Simulation summary

Q: What does RPBE//rev-vdW-DF2 give for Al(Me-amd)Cl* → Al(Me-amd)* + Cl* on the Al/Ni-terminated NiAl(110) surface (Me-amd: N,N'-dimethylacetamidinate) (remark: this method puts whole depositions too far uphill)?
A: The energy change of the surface reaction, each species adsorbed on its own is 0.30 eV.

Q: What does optB88-vdW//rev-vdW-DF2 give for the dissociation of adsorbed CHNCHC into adsorbed CCHNC and H on the Co/Si-terminated CoSi(100) surface (remark: not checked against measurements)?
A: The energy change of the surface reaction, each species adsorbed on its own is 0.49 eV.

Q: What does optB88-vdW//rev-vdW-DF2 give for the reaction cyclo[C(CHCH)CCCHCH]* → cyclo[C(CH)CCCHCH]* + CH* on Si-terminated NiSi2(111) (remark: not checked against measurements)?
A: The energy change of the surface reaction, each species adsorbed on its own is 1.38 eV.

Task: estimate the rev-vdW-DF2 result for the reaction MoCp2* + O* → Mo(Cp)* + cyclo[CH(O)CHCHCHCH]* on Mo(111) (remark: this method puts whole depositions too far uphill).
Answer: energy change of the surface reaction, each species adsorbed on its own 0.78 eV

Q: What does RPBE//rev-vdW-DF2 give for the elementary step CH2C(O)CHC(CH2)O* + O* → CH2C(O)CHC(CH)O* + OH* on Co(0001) (remark: not checked against measurements)?
A: The energy change of the surface reaction, each species adsorbed on its own is 0.56 eV.

Q: What does RPBE//r2SCAN+rVV10 give for the reaction O-AlMe2* + O → O-AlMe(CH2)* + OH (hydrogen abstraction by a radical; following O-H* + AlMe3 → O-AlMe2* + CH4; the grafted Al is bonded to one O and one OH of the surface) on hydroxylated α-Al2O3(0001), with 15.3 bridging OH per nm² (1.37 nm² cell) (remark: not checked against measurements; its electronic state is in doubt)?
A: The product-complex energy relative to the separated reactants (products adsorbed, not yet desorbed) is -0.53 eV and the energy needed to release the adsorbed product into the gas phase is 0.21 eV.

Task: estimate the rev-vdW-DF2 result for the reaction Rh(cyclo[CCH2CH2CHCHCH2CH2CH])(Cp)* → Rh(Cp)* + cyclo[CCH2CH2CHCHCH2CH2CH]* on Rh(211) (remark: this method puts whole depositions too far uphill).
Answer: energy change of the surface reaction, each species adsorbed on its own -0.21 eV

Task: estimate the rev-vdW-DF2 result for CH3CC* → CH2CC* + H* on the Al-terminated Al3Ta(110) surface (remark: not checked against measurements).
Answer: energy change of the surface reaction, each species adsorbed on its own 0.55 eV

Q: What does r2SCAN+rVV10//rev-vdW-DF2 give for the reaction Al(CH3)ClF* → Al(CH3)Cl* + F* on Al-terminated RuAl(100) (remark: this method puts whole depositions too far uphill)?
A: The energy change of the surface reaction, each species adsorbed on its own is 0.97 eV.

Q: What does optB88-vdW//r2SCAN+rVV10 give for the reaction [C4H9O3P]H* + HfCp(NMe2)3 → [C4H9O3P]Hf(C5H5)(NMe2)2* + HNMe2 (HfCp(NMe2)3 = (cyclopentadienyl)tris(dimethylamido)hafnium) at a full inhibitor layer of butylphosphonic acid (bound by BuPO3H2 + OH* → PC4H10O3* + H2O; 3.4 per nm²) on a-SiO2 with an OH site density of 4.1 sites/nm² (slab cell with a surface area of 1.45 nm²) (remark: not checked against measurements; one patch of a glass that a learned potential made; the slab has a lower form)?
A: The energy of the adsorbed products relative to the separated reactants is -2.26 eV and the overall reaction energy, separated reactants to separated products is -1.71 eV.

Q: What does PBE0-D3(BJ) on r2SCAN+rVV10 geometries give for the reaction Si-OH + NH3 → Si-NH2 + H2O of one molecule with one Si-OH bond in amorphous SiO2 with one OH group per six Si atoms (Si36O75H6 model) (at one typical 1.61 Å bond of the attacked SiO4 unit, leaving O attached to 1 H and 1 Si, its other bond at 123° to this one) (remark: the same calculation in r2SCAN+rVV10 missed its lab check on reaction energies; the glass is a bond-switching model)?
A: The net reaction energy (zero at infinitely separated molecule and glass, byproduct evolved as free gas, exothermic negative) is 0.41 eV.

Task: estimate the rev-vdW-DF2//r2SCAN+rVV10 result for the reaction O-H* + Ru(cymene)(chd) → O-Ru(chd)(cymene·H)* (Ru(cymene)(chd) = (1,3-cyclohexadiene)(p-cymene)ruthenium) on a-HfO2 with an OH site density of 6.7 sites/nm² (slab cell with a surface area of 1.19 nm²) (remark: not checked against measurements; one patch of a glass that a learned potential made).
Answer: energy of the adsorbed products relative to the separated reactants -0.08 eV

Task: estimate the r2SCAN+rVV10//rev-vdW-DF2 result for cleavage of hydrogen from surface-bound SiH2Br, with SiHBr and H both staying adsorbed, on tetragonal MoSi2(112) terminated by silicon (remark: not checked against measurements).
Answer: energy change of the surface reaction, each species adsorbed on its own -0.45 eV

Q: What does RPBE//rev-vdW-DF2 give for O2* → 2 O* on EtCp-precovered Ru(0001) (1.9 EtCp/nm²) (lateral cell area: 1.59 nm²) (remark: not checked against measurements; an adsorbed state may be short-lived)?
A: The energy change of the surface reaction, each species adsorbed on its own is -2.66 eV.

Q: What does r2SCAN+rVV10 give for the reaction [C5HF6O2]* + HfCp(NMe2)3 → NMe2* + [C5HF6O2]Hf(C5H5)(NMe2)2 (HfCp(NMe2)3 = (cyclopentadienyl)tris(dimethylamido)hafnium) at a full inhibitor layer of hexafluoroacetylacetone (enol) (bound by Hhfac + NH2* → C5HO2F6* + NH3; 1.7 per nm²), less one molecule per cell, on amorphous Si3N4 with 4.3 NH2 and 4.3 NH per nm² (1.16 nm² cell) (remark: not checked against measurements; its edge-sharing tetrahedra may be unusually reactive; one patch of a glass that a learned potential made; other bonds change too; the slab has a lower form)?
A: The energy of the adsorbed products relative to the separated reactants is -1.66 eV and the overall reaction energy, separated reactants to separated products is -0.70 eV.

Q: What does r2SCAN+rVV10//rev-vdW-DF2 give for SiFI* ⟶ SiF* + I* at the Si-terminated (011) facet of IrSi (lattice constants b < a < c) (remark: not checked against measurements)?
A: The energy change of the surface reaction, each species adsorbed on its own is 0.13 eV.

Q: What does optB88-vdW//r2SCAN+rVV10 give for the reaction RuO4 → RuO3* + O* at a full inhibitor layer of trimethoxy(phenyl)silane (bound by SiPh(OMe)3 → SiC8H11O2* + CH3O*; 1.1 per nm²), less one molecule per cell, on clean TiN(100) (slab cell with a surface area of 1.78 nm²) (remark: not checked against measurements; other bonds change too)?
A: The energy of the adsorbed products relative to the separated reactants is -8.30 eV.

Q: What does rev-vdW-DF2//r2SCAN+rVV10 give for the reaction aniline → NHPh* + H* (by N-H scission) on clean NiSi(010) (Pnma setting, b the shortest axis) (slab cell with a surface area of 1.13 nm²) (remark: not checked against measurements; the slab has a lower form)?
A: The energy of the adsorbed products relative to the separated reactants is -1.08 eV.

Task: estimate the ωB97M-V//r2SCAN+rVV10 result for the reaction Cl* + Si2H6 → SiH3* + SiH3Cl on Cl-passivated Si(100)-2×1 with each dimer atom bonded to one Cl (slab cell with a surface area of 1.18 nm²) (remark: not checked against measurements; the gaseous product is hardly bound there).
Answer: energy of the adsorbed products relative to the separated reactants -0.42 eV

Task: estimate the optB88-vdW//r2SCAN+rVV10 result for the reaction Ru(tmm)(CO)3 → Ru(tmm)(CO)2* + CO (Ru(tmm)(CO)3 = tricarbonyl(trimethylenemethane)ruthenium) on wurtzite CoO(0001) with 5.7 bridging OH per nm² (a model of cobalt's native oxide) (1.40 nm² cell) (remark: not checked against measurements; this method nearly closes the oxide's gap).
Answer: energy of the adsorbed products relative to the separated reactants 0.10 eV, overall reaction energy, separated reactants to separated products 0.51 eV and energy cost of desorbing the volatile by-product 0.41 eV

Task: estimate the r2SCAN+rVV10//rev-vdW-DF2 result for the Langmuir–Hinshelwood reaction between Al(N(CH3)2)2* and Ti(CH3)Cl3* giving Al(N(CH3)2)2Cl* and Ti(CH3)Cl2* on an Al-terminated γ-TiAl(110) slab (remark: this method puts whole depositions too far uphill; the energy of spin polarization is rev-vdW-DF2's; the slab's lower magnetic state isn't used).
Answer: energy change of the surface reaction, each species adsorbed on its own 0.17 eV

Task: estimate the RPBE//rev-vdW-DF2 result for the reaction CH2C(C)CCH* → CH2CC* + CHC* on Ru/Si-terminated CsCl-type RuSi(110) (remark: not checked against measurements).
Answer: energy change of the surface reaction, each species adsorbed on its own 0.03 eV

Q: What does RPBE//rev-vdW-DF2 give for CH2CHCC* ⟶ CHCHCC* + H* at the Si-terminated (011) facet of PtSi (lattice constants b < a < c) (remark: not checked against measurements; the surface itself rearranges)?
A: The energy change of the surface reaction, each species adsorbed on its own is -0.53 eV.

Task: estimate the RPBE//rev-vdW-DF2 result for the reaction AlClI* → AlCl* + I* on Al/Rh-terminated RhAl(110) (remark: this method puts whole depositions too far uphill; a pose with a barely broken bond is lower).
Answer: energy change of the surface reaction, each species adsorbed on its own -0.58 eV